PBE+D3(BJ) gives Al4Se3S (P3m1) a frequency of the lowest Γ-point optical mode (negative values denote imaginary frequencies) of 22.91 1/cm.
MACE-MPA-0 (machine-learned potential) predicts that Li2NiAs2 (Cmcm) has a frequency of the lowest Γ-point optical mode (negative values denote imaginary frequencies) of 61.38 1/cm.
DFT (PBE) gives wurtzite ZnTe (P63mc) a frequency of the lowest Γ-point optical mode (negative values denote imaginary frequencies) of 43.15 1/cm.
r2SCAN+rVV10 predicts that HfSnS4 (P2/m) has a frequency of the lowest Γ-point optical mode (negative values denote imaginary frequencies) of 47.91 1/cm.
RPBE gives MgGeN2 (P3m1) (biaxial ε∥ = +2%, (0001) plane) a frequency of the lowest Γ-point optical mode (negative values denote imaginary frequencies) of 161.7 1/cm.
r2SCAN meta-GGA predicts that ZrPtSi (F-43m) has a frequency of the lowest Γ-point optical mode (negative values denote imaginary frequencies) of 209.6 1/cm.
PBE+D3(BJ) gives Al8Se5S3 (P3m1) a frequency of the lowest Γ-point optical mode (negative values denote imaginary frequencies) of 15.42 1/cm and a mean high-frequency relative permittivity of 6.511.
rigid-ion Morse (force field) predicts that SnGeSi2O8 (Cmm2) has a frequency of the lowest Γ-point optical mode (negative values denote imaginary frequencies) of -47.60 1/cm.